Calculated properties

## Cr2BiTe6 in P-31m
SevenNet-l3i5 (machine-learned potential) results
remark: doubtful: it relaxed to a cell whose proportions differ from the given one's by over 8%
heat of formation: -0.18 eV per atom

## monoclinic Pb5HgS6 in C2/m, +0.8% biaxial strain in the (001) plane
DFT (PBEsol) results
volume per atom: 24.9 Å^3/atom

## PuOs2Ge2 in I4/mmm
DFT (r2SCAN) results
heat of formation: -0.39 eV per atom

## TlGaCl6 in C2
DFT-LDA results
remark: doubtful
harmonic mean of the directional hole effective masses: 1.479 m_0